Calculated properties

r²SCAN on a learned potential's paths run on nine-layer rhombohedral RuBaO3, vacancy-mediated oxygen self-diffusion, path: the easiest that leads in all three directions finished: E_m (3D) = 1.58 eV